DFT results

Within PET-OMat-S (machine-learned potential), La2Ir2Zn in Immm is found to have a shear modulus (VRH average) of 23.27 GPa, a Hill-averaged Young's modulus of 64.80 GPa, a polycrystalline Poisson's ratio ν (Hill average) of 0.393, a longitudinal sound speed in the polycrystalline material of 3.482 km/s, a polycrystalline transverse sound velocity of 1.464 km/s and a θD from the mean sound velocity of 175.2 K.